With DFT-r2SCAN, we obtain for MgZn7Se8 (magnesium zinc selenide) (space group F-43m) a magnetic moment of 0.00 μB per atom.